{"compound": "amorphous SiO₂ with 4.1 OH per 100 Å² of surface", "system": "HfI4 adsorbed on a full inhibitor layer of bis(dimethylamino)dimethylsilane (bound by SiMe2(NMe2)2 + H* → SiC4H12N* + C2H7N; 2.1 per nm²), cell footprint 1.45 nm²", "method": "r²SCAN+rVV10", "remark": "not checked against measurements; one patch of a glass that a learned potential made; the slab has a lower form", "adsorption energy for molecular (undissociated) adsorption, negative if favourable [eV]": -0.65}